Computed values

1. Cs₂CuO₃ (space group C2/c, #15): r²SCAN+rVV10 ΔHf -0.9 eV/atom
2. Sb₄TeSe₂ (space group R3̄m, #166): r²SCAN+D4 ΔHf -0.1 eV/atom